{"compound": "scandium lead tin oxide (Sc₂PbSnO₆)", "space_group": "R3", "method": "LDA", "remark": "doubtful: it includes the strain energy of another functional's geometry", "formation energy [eV atom⁻¹]": -2.8}